Relaxed structures from a DFT study of Ga on Si's site near the interface of amorphous SiO2 on amorphous InGaZnO4

They can include metastable forms and reference structures, such as a clean host or a free molecule. Learned potentials proposed many of the starting structures, and made any amorphous part.

A periodic cell (Ga21In20O150Si34Zn20, charge -1), relaxed in r2SCAN:
245
Lattice="11 0 0 0 11 0 0 0 26.3236" pbc="T T T"
Si 3.598 10.351 0
O 4.572 3.317 0.211
O 7.545 9.872 0.224
Si 9.228 9.955 0.162
O 6.944 1.809 0.293
O 1.486 7.572 0.412
O 9.775 0.386 0.517
Zn 8.979 2.045 0.517
Ga 6.149 0.152 0.645
In 5.114 5.547 0.622
Zn 0.412 5.874 0.615
O 4.829 9.485 0.786
O 2.294 10.696 0.853
O 2.075 2.807 1.141
O 9.492 5.93 1.07
O 6.552 7.102 1.1
O 9.854 8.883 1.242
In 8.443 7.384 1.999
Ga 0.69 8.63 1.992
O 9.066 3.167 2.116
In 1.921 1.092 2.279
O 0.903 4.919 2.369
O 6.132 0.081 2.504
Zn 2.695 4.061 2.48
O 4.247 5.346 2.574
Zn 4.802 9.433 2.721
Ga 10.614 3.654 2.911
O 2.39 8.344 2.882
O 5.982 2.916 3.149
O 0.669 10.297 3.137
O 10.711 7.444 3.174
Zn 7.799 2.383 3.27
O 3.539 10.858 3.418
O 0.473 2.119 3.457
O 3.164 2.544 3.639
Zn 3.573 7 3.624
Ga 5.546 4.58 3.749
O 7.997 8.541 3.71
Zn 7.384 10.347 3.824
In 5.009 1.265 4.026
O 6.997 5.696 3.952
Zn 0.627 5.985 4.101
Ga 2.203 9.78 4.099
O 8.54 0.864 4.247
O 5.027 8.219 4.229
O 10.234 4.513 4.581
In 10.626 0.638 4.668
In 9.801 8.24 4.848
O 2.399 6.112 4.905
Zn 6.729 7.43 4.935
Ga 2.532 2.192 5.322
O 6.135 10.895 5.285
O 4.751 4.613 5.432
O 1.7 0.574 5.471
In 8.3 4.929 5.452
O 7.2 3.151 5.643
O 2.618 9.034 5.714
O 10.49 9.874 5.794
O 8.546 6.955 5.944
Zn 4.953 9.364 5.942
O 4.263 1.907 6.01
O 0.162 7.02 6.083
Zn 10.812 3.644 6.344
Ga 3.145 5.011 6.269
In 7.883 1.245 6.353
O 10.068 1.851 6.356
O 1.837 3.586 6.371
Ga 1.866 7.554 6.511
Ga 5.591 3.497 6.734
O 6.163 7.977 6.927
O 9.416 4.775 7.338
In 1.98 10.497 7.279
O 2.997 6.416 7.432
Ga 9.96 6.639 7.5
O 8.12 10.531 7.521
O 4.215 10.15 7.603
Ga 4.498 0.967 7.728
O 6.129 1.818 7.668
O 6.562 4.93 7.67
Zn 9.996 9.87 7.674
O 3.997 3.94 7.917
Ga 7.482 8.839 7.89
O 1.538 8.624 8.179
O 2.727 1.282 8.26
Zn 5.614 6.604 8.33
O 9.189 8.147 8.303
Zn 10.34 1.675 8.374
Ga 2.372 3.07 8.449
O 0.3 0.006 8.5
O 8.48 2.241 8.501
Ga 7.934 4.042 8.62
O 0.538 3.251 8.803
O 0.331 6.171 8.769
Ga 6.829 1.472 9.424
In 2.257 6.97 9.392
O 4.336 7.626 9.478
O 6.82 9.072 9.614
O 5.021 0.707 9.734
Ga 10.742 4.694 9.657
Zn 4.829 4.122 9.838
In 4.743 9.606 9.756
O 6.607 3.308 9.949
O 8.915 4.91 9.958
Zn 0.897 9.655 9.984
O 3.122 3.064 10.255
O 6.253 6.093 10.44
O 3.438 5.584 10.586
O 2.817 10.122 10.739
O 7.662 0.7 10.875
In 3.114 1.138 10.94
In 8.343 9.636 10.898
O 10.295 10.329 10.887
O 1.361 8.016 11.081
Ga 7.899 5.856 11.234
O 0.508 4.995 11.324
Ga 4.753 6.74 11.305
O 9.758 2.528 11.438
Zn 2.333 4.28 11.529
O 8.948 7.308 11.671
Ga 10.562 0.906 11.836
In 7.732 2.677 11.814
O 1.26 1.612 11.967
O 4.753 8.517 12.016
In 0.122 6.924 12.344
O 5.708 2.518 12.357
Zn 10.565 3.855 12.618
O 7.606 4.655 12.607
In 2.684 8.956 12.701
O 7.576 9.497 12.838
O 3.591 1.107 13.029
O 4.557 5.729 13.063
O 9.92 0.08 13.432
O 2.18 6.89 13.372
Si 5.089 1.535 13.522
O 2.438 4.186 13.463
Zn 8.508 7.912 13.548
Ga 5.756 9.206 13.5
O 5.924 0.144 13.667
Zn 7.904 0.229 13.744
O 10.259 5.517 13.667
O 10.402 8.413 13.702
O 1.37 10.184 13.748
In 5.93 4.218 13.883
Si 3.104 5.646 13.878
In 1.902 2.034 13.992
O 8.212 2.127 14.031
O 10.858 2.707 14.146
Si 10.839 9.908 14.146
O 6.62 7.729 14.347
O 4.082 9.241 14.476
O 5.046 2.531 14.767
Si 9.47 2.574 14.984
Si 9.766 5.483 15.205
O 8.643 6.667 15.391
O 6.36 5.286 15.523
O 3.413 5.696 15.465
O 9.107 4.053 15.556
Si 6.987 6.727 15.584
O 10.412 10.054 15.72
O 2.046 2.01 15.986
Si 4.061 9.684 16.051
O 9.739 1.579 16.227
O 0.02 5.751 16.174
O 5.418 10.525 16.305
O 7.929 10.778 16.426
O 2.775 10.542 16.478
Si 9.531 0.035 16.651
O 4.388 3.751 16.965
Si 3.598 5.133 16.977
O 6.631 7.425 16.992
O 4.164 8.41 17.022
Si 2.481 1.008 17.143
Si 6.551 0.185 17.224
O 6.324 1.784 17.312
O 2.109 4.949 17.604
Si 0.604 5.532 17.655
Si 5.24 7.511 17.824
Si 4.99 2.563 17.853
O 4.467 6.104 17.948
O 3.812 1.458 17.974
O 9.927 10.79 18.187
O 1.323 0.86 18.267
O 0.62 6.999 18.344
O 10.642 4.548 18.509
O 6.582 10.581 18.729
Si 10.954 0.68 19.082
O 5.723 8.137 19.238
O 10.185 2.079 19.332
O 5.438 3.211 19.271
O 2.643 8.228 19.559
Si 10.462 3.589 19.797
Si 1.271 7.388 19.758
Si 5.911 9.638 19.859
O 4.391 10.108 20.213
O 3.265 3.91 20.539
O 0.23 10.962 20.491
Si 4.869 3.922 20.592
O 1.627 6.039 20.561
O 0.263 8.324 20.606
O 0.797 3.561 20.691
O 5.294 5.481 20.748
O 9.26 4.123 20.755
Si 3.396 8.976 20.794
Si 1.941 4.574 21.152
O 6.726 9.633 21.241
Si 0.652 9.698 21.395
O 4.226 7.854 21.619
O 2.25 9.685 21.685
O 5.37 3.077 21.86
Si 5.125 6.556 21.952
Si 9.02 3.877 22.342
O 6.633 6.97 22.32
O 7.897 2.737 22.529
O 6.153 0.721 22.708
Si 6.369 2.303 22.845
O 2.058 4.76 22.752
O 10.895 9.752 22.801
Si 6.779 10.225 22.778
O 9.051 7.875 22.905
O 10.409 3.506 23.059
O 8.502 5.252 23.075
O 8.37 10.43 23.065
O 4.412 5.83 23.218
Si 7.924 6.775 23.238
Si 9.492 9.346 23.462
Si 2.915 5.6 23.835
O 6.108 9.308 23.908
O 2.232 7.03 24.201
O 5.968 2.776 24.328
Si 10.877 3.573 24.632
O 1.196 2.684 24.844
O 7.575 6.816 24.827
O 9.665 9.319 25.055
O 3.031 4.819 25.231
O 10.957 5.125 25.179
O 3.033 9.296 25.217
O 9.439 3.171 25.378
Si 2.683 7.754 25.59
In 8.683 5.158 25.698
In 6.167 8.292 25.712
Ga 2.699 3.131 25.823
O 4.573 0.587 25.93
Si 6.04 2.975 25.915
O 4.18 7.139 25.99
O 6.781 4.41 26.239

A periodic cell (Ga21In20O150Si34Zn20, charge -1), relaxed in r2SCAN:
245
Lattice="11 0 0 0 11 0 0 0 26.3236" pbc="T T T"
Si 9.342 10.049 0.145
O 7.656 9.874 0.237
O 6.777 1.801 0.341
O 4.786 10.067 0.328
Zn 8.912 2.151 0.538
O 1.573 7.416 0.497
O 9.758 0.506 0.567
O 4.689 3.591 0.628
Zn 0.437 5.745 0.591
Ga 6.339 0.092 0.78
O 2.051 2.53 0.939
In 5.356 5.69 0.876
O 2.078 10.325 0.855
O 9.52 6.007 0.999
O 6.6 7.38 1.145
O 10.043 8.973 1.161
In 8.593 7.559 1.879
Ga 0.971 8.713 1.873
Zn 2.996 3.835 2.035
In 1.879 0.963 2.215
O 9.147 3.16 2.175
O 1.059 4.771 2.244
Zn 4.636 9.399 2.609
O 6.12 10.84 2.56
O 4.319 5.371 2.679
O 2.736 8.442 2.832
Ga 10.758 3.587 2.901
O 0.014 7.487 3.093
O 6.086 2.835 3.199
O 0.752 10.247 3.177
O 3.529 10.932 3.325
Zn 7.925 2.428 3.429
O 0.576 2.059 3.511
O 3.268 2.576 3.549
Zn 3.713 6.988 3.728
O 8.18 8.54 3.667
Ga 5.577 4.493 3.79
O 7.032 5.627 3.931
Zn 0.834 5.92 3.911
Zn 7.429 10.281 3.917
In 5.05 1.223 4.032
O 5.167 8.248 4.222
Ga 2.289 9.816 4.152
O 8.602 0.814 4.277
O 10.372 4.522 4.529
In 10.684 0.593 4.711
In 9.989 8.169 4.77
O 2.464 6.137 4.942
Zn 6.846 7.404 4.862
Ga 2.562 2.202 5.197
O 6.188 10.901 5.323
In 8.415 4.931 5.383
O 1.797 0.536 5.45
O 4.809 4.588 5.468
O 7.31 3.152 5.644
O 2.704 8.996 5.714
O 10.582 9.814 5.791
O 8.625 6.955 5.859
O 4.277 1.885 5.974
Zn 5.044 9.317 5.955
O 0.227 6.992 6.098
O 1.893 3.554 6.33
Zn 10.886 3.649 6.326
Ga 3.194 4.974 6.286
In 7.945 1.235 6.383
O 10.138 1.852 6.354
Ga 1.934 7.511 6.501
Ga 5.665 3.498 6.753
O 6.231 7.941 6.931
O 9.466 4.767 7.308
In 2.041 10.474 7.28
O 3.059 6.383 7.451
Ga 10.02 6.623 7.489
O 8.193 10.504 7.515
O 4.277 10.138 7.592
Ga 4.535 0.962 7.681
O 6.167 1.819 7.655
O 6.604 4.915 7.693
Zn 10.062 9.814 7.66
O 4.039 3.905 7.921
Ga 7.534 8.821 7.884
O 1.596 8.605 8.174
O 2.778 1.251 8.278
Zn 5.655 6.6 8.34
O 9.23 8.108 8.297
Zn 10.393 1.655 8.366
Ga 2.42 3.038 8.446
O 8.523 2.219 8.491
O 0.348 10.983 8.48
Ga 7.989 4.027 8.605
O 0.585 3.239 8.784
O 0.378 6.155 8.773
Ga 6.86 1.457 9.432
In 2.299 6.958 9.395
O 4.373 7.625 9.491
O 6.86 9.064 9.603
O 5.07 0.697 9.725
Ga 10.791 4.676 9.656
In 4.784 9.603 9.745
Zn 4.872 4.115 9.838
O 6.653 3.293 9.945
O 8.958 4.9 9.945
Zn 0.945 9.645 9.978
O 3.16 3.055 10.257
O 6.278 6.08 10.44
O 3.479 5.575 10.59
O 2.857 10.112 10.741
O 7.704 0.69 10.889
In 3.158 1.127 10.931
In 8.382 9.608 10.89
O 10.328 10.316 10.857
O 1.396 8.007 11.085
Ga 7.931 5.848 11.218
O 0.549 4.982 11.322
Ga 4.783 6.735 11.315
O 9.787 2.527 11.415
Zn 2.378 4.273 11.53
O 8.968 7.308 11.654
Ga 10.584 0.898 11.801
In 7.758 2.686 11.806
O 1.286 1.592 11.945
O 4.771 8.503 12.04
In 0.147 6.914 12.335
O 5.734 2.521 12.362
Zn 10.596 3.842 12.604
O 7.623 4.661 12.601
In 2.703 8.946 12.713
O 7.581 9.473 12.817
O 3.617 1.112 13.028
O 4.574 5.726 13.081
O 9.936 0.071 13.393
O 2.194 6.88 13.391
Si 5.114 1.54 13.53
O 2.456 4.179 13.464
Zn 8.516 7.897 13.544
Ga 5.765 9.205 13.518
Zn 7.919 0.228 13.648
O 10.239 5.508 13.629
O 5.941 0.14 13.657
O 10.411 8.401 13.679
O 1.376 10.172 13.756
In 5.957 4.222 13.891
Si 3.12 5.635 13.894
In 1.915 2.024 13.965
O 8.227 2.114 13.999
O 10.873 2.695 14.136
Si 10.837 9.898 14.128
O 6.64 7.754 14.391
O 4.087 9.238 14.5
O 5.082 2.534 14.779
Si 9.477 2.556 14.961
Si 9.765 5.464 15.172
O 8.655 6.655 15.395
O 9.104 4.036 15.527
O 6.364 5.296 15.536
O 3.427 5.667 15.484
Si 7.002 6.732 15.612
O 10.36 10.032 15.688
O 2.117 2.03 15.948
O 0.047 5.716 16.107
Si 4.061 9.706 16.069
O 9.729 1.556 16.202
O 5.387 10.601 16.289
O 2.751 10.534 16.497
O 7.899 10.777 16.478
Si 9.504 0.017 16.639
Si 3.592 5.14 17.013
O 6.657 7.413 17.035
Si 2.48 1.024 17.124
O 4.39 3.76 17.06
O 4.218 8.46 17.071
Si 6.519 0.206 17.248
O 6.319 1.807 17.38
O 2.09 4.988 17.623
Si 0.571 5.542 17.614
Si 4.971 2.55 17.931
Si 5.264 7.519 17.863
O 3.797 1.437 17.996
O 4.46 6.129 17.968
O 1.276 0.958 18.201
O 9.941 10.77 18.165
O 0.532 7.026 18.269
O 10.578 4.566 18.446
O 6.486 10.574 18.741
Si 10.924 0.735 19.026
O 10.074 2.092 19.249
O 5.737 8.116 19.301
O 5.377 3.118 19.401
O 2.564 8.16 19.556
Si 10.342 3.603 19.726
Si 1.131 7.416 19.706
Si 5.854 9.638 19.893
O 4.315 10.02 20.255
O 0.269 0.067 20.444
O 3.146 4.076 20.356
O 0.143 8.43 20.49
O 0.675 3.545 20.625
Si 4.72 3.901 20.64
O 9.107 4.139 20.646
O 1.341 6.064 20.553
O 5.305 5.407 20.829
Si 3.312 8.883 20.808
Si 1.796 4.601 21.052
Si 0.592 9.759 21.32
O 6.67 9.763 21.273
O 4.072 7.728 21.657
O 2.168 9.621 21.678
O 4.946 3.059 22.001
Si 5.035 6.479 22.016
Si 8.804 3.994 22.234
O 6.49 7.056 22.386
O 7.522 3.051 22.478
O 1.973 4.689 22.639
O 10.808 9.861 22.703
O 6.05 0.851 22.803
Si 6.718 10.379 22.796
O 8.91 8.063 22.88
Si 6.093 2.448 22.961
O 10.141 3.481 22.956
O 8.501 5.439 22.954
O 8.304 10.618 23.096
Si 7.845 6.907 23.212
O 4.381 5.677 23.267
Si 9.428 9.513 23.422
Si 2.924 5.179 23.848
O 6.064 9.43 23.911
O 5.779 2.866 24.493
Si 10.575 3.42 24.533
O 2.27 6.534 24.486
O 0.687 2.313 24.729
O 7.553 6.901 24.819
O 3.049 4.011 24.91
O 9.721 9.487 24.998
O 2.908 9.066 25.11
O 10.863 4.925 25.167
O 3.293 0.817 25.287
O 9.107 3.151 25.262
Ga 2.349 2.405 25.456
In 8.695 5.239 25.625
Si 2.734 7.54 25.65
In 6.138 8.389 25.658
Si 3.219 10.396 26.006
Si 5.965 3.122 26.079
O 4.277 7.133 26.103
O 6.876 4.483 26.302

A periodic cell (Ga21In20O150Si34Zn20, charge -1), relaxed in HSE06:
245
Lattice="11 0 0 0 11 0 0 0 26.3236" pbc="T T T"
O 6.865 4.499 0.002
Si 9.332 10.051 0.126
O 7.65 9.88 0.238
O 4.787 10.092 0.266
O 6.753 1.813 0.359
O 9.752 0.511 0.51
Zn 8.912 2.153 0.492
O 1.575 7.428 0.515
O 4.682 3.62 0.622
Zn 0.406 5.774 0.598
Ga 6.319 0.093 0.767
O 2.073 2.499 0.93
In 5.345 5.703 0.886
O 2.105 10.325 0.86
O 9.491 6.044 1.005
O 6.594 7.387 1.112
O 10.034 8.992 1.157
In 8.565 7.61 1.841
Ga 0.986 8.723 1.885
Zn 2.995 3.815 2.029
O 9.15 3.154 2.141
In 1.883 0.955 2.216
O 1.039 4.758 2.231
O 6.093 10.828 2.546
O 4.327 5.375 2.689
Zn 4.621 9.408 2.661
Ga 10.748 3.575 2.891
O 2.751 8.453 2.852
O 0.04 7.501 3.1
O 6.069 2.823 3.237
O 0.76 10.251 3.162
Zn 7.912 2.419 3.366
O 3.514 10.942 3.359
O 0.548 2.036 3.482
O 3.243 2.57 3.558
O 8.175 8.547 3.643
Ga 5.558 4.483 3.814
Zn 3.704 6.986 3.753
O 7.014 5.601 3.946
Zn 0.833 5.909 3.895
Zn 7.425 10.296 3.903
In 5.034 1.219 4.05
Ga 2.268 9.823 4.17
O 8.584 0.838 4.268
O 5.164 8.24 4.257
O 10.358 4.508 4.518
In 10.662 0.602 4.704
In 9.974 8.15 4.749
Zn 6.851 7.394 4.844
O 2.447 6.134 4.957
Ga 2.549 2.187 5.206
O 6.185 10.909 5.315
In 8.418 4.928 5.372
O 1.76 0.532 5.459
O 4.783 4.575 5.488
O 7.295 3.18 5.689
O 2.663 8.999 5.73
O 10.528 9.816 5.735
O 8.611 6.947 5.821
O 4.25 1.859 5.968
Zn 5.069 9.322 5.981
O 0.205 7.012 6.109
O 10.112 1.853 6.348
O 1.875 3.546 6.32
Zn 10.87 3.648 6.328
Ga 3.166 4.965 6.301
In 7.925 1.258 6.375
Ga 1.912 7.51 6.517
Ga 5.662 3.526 6.78
O 6.243 7.962 6.974
O 9.449 4.787 7.304
In 2.028 10.474 7.288
O 3.007 6.367 7.468
Ga 10.014 6.628 7.497
O 8.188 10.531 7.496
Zn 10.051 9.82 7.609
O 4.266 10.149 7.596
Ga 4.509 0.974 7.677
O 6.136 1.833 7.658
O 6.576 4.923 7.742
O 4.005 3.885 7.927
Ga 7.536 8.862 7.903
O 1.599 8.613 8.193
O 2.754 1.245 8.261
O 9.22 8.121 8.267
Zn 10.368 1.652 8.363
Zn 5.703 6.638 8.4
O 8.495 2.235 8.49
Ga 2.395 3.019 8.462
O 0.324 10.971 8.469
Ga 7.979 4.036 8.613
O 0.565 3.247 8.781
O 0.366 6.168 8.789
Ga 6.821 1.49 9.431
In 2.297 6.967 9.407
O 4.362 7.646 9.515
O 6.857 9.123 9.615
O 5.041 0.709 9.73
Ga 10.789 4.686 9.663
In 4.763 9.623 9.734
Zn 4.837 4.094 9.829
O 6.632 3.31 9.963
O 8.957 4.89 9.952
Zn 0.925 9.645 9.994
O 3.126 3.034 10.27
O 6.308 6.151 10.458
O 3.501 5.573 10.586
O 2.858 10.122 10.768
O 7.676 0.729 10.873
In 8.354 9.695 10.906
O 10.311 10.344 10.876
In 3.162 1.126 10.988
O 1.394 7.998 11.101
Ga 7.945 5.847 11.23
O 0.545 4.981 11.33
Ga 4.79 6.744 11.326
O 9.787 2.507 11.459
Zn 2.38 4.294 11.534
O 8.993 7.282 11.683
In 7.761 2.681 11.816
Ga 10.6 0.895 11.862
O 1.299 1.579 12.002
O 4.76 8.494 12.076
In 0.139 6.912 12.349
O 5.753 2.518 12.384
Zn 10.593 3.84 12.622
O 7.62 4.649 12.595
In 2.705 8.925 12.728
O 7.579 9.491 12.821
O 3.633 1.147 13.065
O 4.583 5.719 13.087
O 9.947 0.047 13.433
O 2.208 6.871 13.395
O 2.473 4.184 13.47
Zn 8.519 7.908 13.537
Ga 5.767 9.208 13.536
Si 5.136 1.552 13.557
O 10.252 5.501 13.649
O 5.948 0.146 13.686
Zn 7.926 0.22 13.732
O 10.412 8.385 13.708
O 1.382 10.124 13.778
In 5.974 4.233 13.898
Si 3.135 5.635 13.904
In 1.938 2.068 13.999
O 8.255 2.11 14.018
O 10.891 2.696 14.158
Si 10.848 9.873 14.161
O 6.675 7.781 14.421
O 4.103 9.246 14.523
O 5.121 2.555 14.794
Si 9.499 2.553 14.981
Si 9.779 5.46 15.19
O 8.673 6.645 15.416
O 9.126 4.03 15.549
O 6.375 5.317 15.527
O 3.438 5.661 15.492
Si 7.027 6.74 15.628
O 10.365 10.016 15.718
O 2.126 2.008 15.972
O 0.062 5.719 16.117
Si 4.082 9.709 16.088
O 9.754 1.547 16.214
O 5.4 10.614 16.312
O 2.772 10.525 16.526
O 7.909 10.798 16.491
Si 9.517 0.014 16.659
Si 3.603 5.149 17.023
Si 2.491 1.011 17.149
O 4.389 3.763 17.083
O 6.685 7.404 17.056
O 4.253 8.462 17.081
Si 6.528 0.218 17.27
O 6.319 1.814 17.413
O 2.102 5.013 17.633
Si 0.581 5.554 17.623
Si 5.291 7.518 17.874
O 3.8 1.441 18.018
Si 4.969 2.555 17.955
O 4.479 6.135 17.969
O 1.29 0.93 18.224
O 9.945 10.769 18.184
O 0.527 7.037 18.275
O 10.591 4.573 18.448
O 6.502 10.574 18.754
Si 10.932 0.731 19.041
O 10.096 2.096 19.241
O 5.756 8.119 19.31
O 5.366 3.122 19.423
O 2.556 8.179 19.553
Si 10.344 3.607 19.72
Si 1.131 7.426 19.707
Si 5.863 9.64 19.9
O 4.324 10.017 20.253
O 3.135 4.063 20.392
O 0.256 0.07 20.465
O 1.355 6.072 20.541
O 0.148 8.433 20.499
O 0.662 3.563 20.634
O 9.094 4.125 20.622
Si 4.709 3.898 20.664
O 5.286 5.405 20.843
Si 3.309 8.892 20.803
Si 1.785 4.612 21.062
Si 0.595 9.761 21.329
O 6.674 9.781 21.277
O 4.055 7.73 21.648
O 2.173 9.637 21.673
O 4.948 3.056 22.019
Si 5.013 6.485 22.019
Si 8.79 4.005 22.21
O 6.46 7.067 22.392
O 7.52 3.055 22.47
O 1.941 4.723 22.645
O 10.817 9.844 22.716
O 6.063 0.858 22.826
Si 6.732 10.39 22.797
O 10.126 3.512 22.945
O 8.479 5.457 22.89
O 8.89 8.07 22.858
Si 6.101 2.454 22.971
O 8.319 10.626 23.082
Si 7.831 6.91 23.188
O 4.352 5.69 23.267
Si 9.424 9.505 23.412
Si 2.906 5.176 23.853
O 6.091 9.435 23.907
O 5.8 2.88 24.502
Si 10.541 3.461 24.522
O 2.257 6.512 24.527
O 0.639 2.351 24.745
O 7.551 6.893 24.796
O 3.039 3.982 24.878
O 9.696 9.46 24.989
O 2.892 9.056 25.105
O 3.236 0.801 25.236
O 9.072 3.194 25.241
O 10.818 4.958 25.168
Ga 2.315 2.392 25.438
In 8.671 5.264 25.644
In 6.128 8.392 25.639
Si 2.729 7.541 25.665
Si 3.211 10.397 25.982
Si 5.961 3.139 26.088
O 4.272 7.14 26.11

A periodic cell (Ga21In20O150Si34Zn20, net moment 1 μB), relaxed in HSE06:
245
Lattice="11 0 0 0 11 0 0 0 26.3236" pbc="T T T"
Si 9.355 10.015 0.141
O 4.864 10.17 0.092
O 7.678 9.787 0.275
O 6.803 1.767 0.354
O 9.735 0.49 0.499
O 1.493 7.518 0.488
Zn 8.899 2.13 0.554
O 4.636 3.44 0.582
Zn 0.298 5.877 0.626
Ga 6.371 0.046 0.763
In 5.181 5.649 0.772
O 2.281 10.615 0.839
O 2.464 2.683 0.908
O 9.377 6.085 1.027
O 6.435 7.353 1.068
O 10.015 8.966 1.212
In 8.382 7.656 1.778
Ga 0.887 8.654 1.963
O 9.001 3.207 2.168
O 0.92 4.753 2.235
In 2.002 1.021 2.287
Zn 2.78 4.038 2.364
O 6.076 10.755 2.53
O 4.282 5.347 2.655
Zn 4.627 9.364 2.711
O 2.752 8.444 2.82
Ga 10.611 3.577 2.897
O 0.784 10.223 3.126
O 0.404 1.964 3.24
O 5.972 2.785 3.216
O 0.043 7.442 3.155
Zn 7.836 2.437 3.45
O 3.543 10.916 3.438
O 3.072 2.541 3.59
O 8.118 8.512 3.633
Ga 5.54 4.467 3.793
Zn 3.663 6.981 3.773
Zn 7.427 10.275 3.904
O 6.981 5.575 3.966
Zn 0.729 5.865 4.046
In 5.064 1.163 4.099
Ga 2.257 9.785 4.16
O 8.56 0.823 4.256
O 5.131 8.197 4.301
In 10.646 0.592 4.643
O 10.319 4.448 4.555
In 9.915 8.13 4.738
O 2.442 6.043 4.92
Zn 6.822 7.362 4.878
Ga 2.565 2.151 5.313
O 6.2 10.855 5.333
O 1.711 0.527 5.443
In 8.369 4.902 5.416
O 4.754 4.514 5.464
O 7.281 3.116 5.621
O 2.62 8.971 5.724
O 10.48 9.807 5.69
O 8.59 6.922 5.821
O 4.269 1.825 5.978
Zn 5.068 9.288 6.021
O 0.192 6.965 6.078
O 10.116 1.81 6.33
Ga 3.166 4.951 6.315
In 7.944 1.224 6.388
O 1.863 3.532 6.358
Zn 10.85 3.608 6.392
Ga 1.872 7.507 6.552
Ga 5.649 3.487 6.77
O 6.25 7.939 7.002
O 9.441 4.765 7.306
In 2.019 10.455 7.285
O 3 6.366 7.453
Ga 10.013 6.6 7.497
O 8.187 10.511 7.521
O 6.139 1.809 7.649
Zn 10.05 9.798 7.581
O 4.24 10.121 7.605
Ga 4.514 0.939 7.73
O 6.6 4.892 7.68
O 4.006 3.875 7.924
Ga 7.541 8.842 7.939
O 2.738 1.245 8.209
O 1.568 8.588 8.182
O 9.232 8.098 8.252
Zn 10.36 1.616 8.378
Zn 5.713 6.61 8.415
O 8.497 2.222 8.474
Ga 2.383 3.011 8.467
O 0.317 10.941 8.463
Ga 7.965 4.019 8.628
O 0.545 3.224 8.779
O 0.377 6.131 8.765
Ga 6.823 1.48 9.426
In 2.292 6.952 9.414
O 4.35 7.628 9.512
O 6.862 9.108 9.647
O 5.029 0.695 9.713
Ga 10.78 4.67 9.669
Zn 4.824 4.068 9.848
In 4.765 9.598 9.779
O 6.625 3.301 9.947
O 8.95 4.897 9.941
Zn 0.902 9.64 10.011
O 3.111 3.011 10.263
O 6.303 6.132 10.438
O 3.497 5.549 10.581
O 2.847 10.118 10.767
O 7.661 0.726 10.866
In 8.349 9.707 10.949
O 10.304 10.365 10.885
In 3.136 1.117 11.02
O 1.383 7.992 11.089
Ga 7.94 5.843 11.23
O 0.537 4.98 11.328
Ga 4.786 6.728 11.323
O 9.77 2.51 11.46
Zn 2.365 4.278 11.536
O 8.982 7.28 11.689
In 7.747 2.652 11.843
Ga 10.589 0.906 11.891
O 1.287 1.598 12.017
O 4.767 8.499 12.048
O 5.726 2.518 12.366
In 0.134 6.916 12.356
Zn 10.571 3.85 12.623
O 7.611 4.637 12.586
In 2.705 8.922 12.733
O 7.591 9.5 12.864
O 3.616 1.145 13.081
O 4.582 5.722 13.076
O 2.208 6.872 13.382
O 9.939 0.051 13.454
O 2.474 4.185 13.467
Ga 5.769 9.207 13.526
Si 5.126 1.552 13.55
Zn 8.519 7.898 13.552
O 5.942 0.15 13.67
O 10.256 5.508 13.659
O 10.414 8.39 13.713
O 1.381 10.13 13.759
Zn 7.918 0.204 13.856
In 5.97 4.234 13.898
Si 3.135 5.637 13.898
In 1.93 2.083 14.023
O 8.248 2.113 14.034
O 10.881 2.708 14.154
Si 10.854 9.877 14.166
O 6.646 7.753 14.393
O 4.098 9.248 14.498
O 5.12 2.555 14.786
Si 9.496 2.569 14.989
Si 9.776 5.473 15.2
O 8.662 6.657 15.401
O 6.378 5.303 15.53
O 3.437 5.664 15.483
O 9.121 4.044 15.555
Si 7.013 6.735 15.614
O 10.402 10.028 15.732
O 2.102 2.023 15.997
O 0.045 5.736 16.141
Si 4.08 9.71 16.067
O 9.772 1.567 16.22
O 5.415 10.593 16.286
O 7.926 10.821 16.405
O 2.782 10.543 16.503
Si 9.535 0.032 16.649
Si 3.6 5.146 17.014
O 6.672 7.412 17.033
O 4.235 8.455 17.049
O 4.391 3.764 17.068
Si 6.548 0.218 17.223
Si 2.492 1.013 17.158
O 6.323 1.81 17.373
O 2.099 5 17.623
Si 0.588 5.569 17.639
Si 5.277 7.522 17.849
Si 4.982 2.556 17.933
O 3.809 1.446 18.014
O 4.469 6.138 17.959
O 1.299 0.892 18.243
O 9.915 10.8 18.187
O 0.575 7.058 18.278
O 10.599 4.611 18.494
O 6.573 10.566 18.7
Si 10.93 0.731 19.052
O 10.136 2.12 19.262
O 5.751 8.135 19.276
O 5.412 3.133 19.391
O 2.604 8.252 19.523
Si 1.209 7.448 19.696
Si 10.375 3.626 19.755
Si 5.914 9.654 19.853
O 4.389 10.09 20.216
O 3.171 3.976 20.405
O 0.222 0.053 20.477
O 1.505 6.086 20.497
O 0.216 8.41 20.531
Si 4.757 3.897 20.639
O 0.692 3.598 20.671
O 9.147 4.121 20.703
O 5.253 5.434 20.801
Si 3.362 8.975 20.764
Si 1.853 4.62 21.05
O 6.751 9.758 21.218
Si 0.63 9.761 21.338
O 4.135 7.822 21.601
O 2.222 9.707 21.644
O 5.066 3.084 21.998
Si 5.062 6.552 21.952
Si 8.868 3.968 22.289
O 6.556 7.04 22.287
O 7.63 2.973 22.538
O 2.007 4.77 22.638
O 10.87 9.814 22.741
Si 6.779 10.342 22.745
O 6.111 0.813 22.762
Si 6.174 2.401 22.944
O 8.963 8.006 22.902
O 10.21 3.5 23.047
O 8.495 5.398 22.997
O 8.357 10.56 23.094
O 4.388 5.843 23.249
Si 7.856 6.881 23.19
Si 9.478 9.457 23.432
Si 2.931 5.364 23.811
O 6.101 9.374 23.822
O 2.205 6.688 24.43
O 5.815 2.786 24.477
Si 10.58 3.546 24.635
O 7.48 6.886 24.783
O 3.119 4.226 24.906
O 0.732 2.516 24.998
O 9.745 9.422 25.016
O 3.333 0.947 25.097
O 2.843 9.194 25.121
O 10.78 5.075 25.206
Ga 2.512 2.565 25.315
O 9.116 3.232 25.342
Si 2.644 7.667 25.63
In 6.044 8.384 25.578
In 8.587 5.271 25.663
Si 3.288 10.562 25.905
Si 5.96 3.041 26.056
O 4.163 7.18 26.079
O 6.752 4.469 26.302
